Computed values

Task: estimate the r2SCAN result for the (100) surface plane of BaRhPtIn2 (P4/nmm, no. 129) (7.0 Å film).
Answer: surface energy σ 0.89 J/m2